Calculated properties

Compound; Space group; Case; measured; Method; Remark; Calculated band gap [eV]
Ca2AgGa; #123; -; -; HSEsol; -; 0.00
tetragonal WO3; P4/ncc; +2% biaxial strain in the (001) plane; unstrained WO3 (P21/c): band gap 2.7 eV (indirect); r2SCAN+rVV10; doubtful: the cell's symmetry or starting geometry may have kept it from a lower structure; 0.91
GaAlBAs3; #156; under an applied pressure of 2.5 GPa; -; WC; -; 0.27
elemental sulfur; #20; -; S (Fddd): band gap 2.6 eV (300 K); HSEsol; -; 2.62
Al3InN2PAs; #1; -; -; DFT (LDA); -; 1.22
GeSi11; #115; -; -; DFT-HSE06; -; 1.13
CsAuF6; R-3m; +1% biaxial strain in the (0001) plane, other dimensions held; -; SCAN+rVV10; -; 2.96
HfAu; P4/nmm; on the lattice of TaAu; -; DFT-HSE06; -; 0.00
MoRuIrO6; #156; (0001) in-plane biaxial strain of -1%; -; PBEsol+DMFT; -; 0.00
KNaTl2I4; #10; -; -; DFT-HSE06; -; 3.56
GaAl2In2BAs6; Cm; -; -; DFT (LDA); doubtful: the gap is so narrow that the bands may be crossed or inverted; 0.11
RbMg4P2As; #123; -; -; MVS; -; 1.81